Computed values

| crystal | symmetry | case | method | remark | top zone-centre optical mode [cm^-1] |
|---|---|---|---|---|---|
| kesterite-type ZnCu₂GeS₄ | - | -1.5% (110) biaxial strain | PBEsol | without LO-TO splitting | 373 |
| hexagonal Zn₃Pt₂Sc | P6/mmm | -0.5% (0001) biaxial strain | PET-MAD-S 1.6 (machine-learned potential) | without LO-TO splitting | 301 |
| rhombohedral ordered GaP₀.₂As₀.₂Sb₀.₆ | R3m | +1.6% (101̄0) biaxial strain | BEEF-vdW | without LO-TO splitting | 311 |
| orthorhombic Mo₃TaTi₂ | Cmmm | -1% [100] uniaxial strain | PET-OMAD-S (machine-learned potential) | without LO-TO splitting | 270 |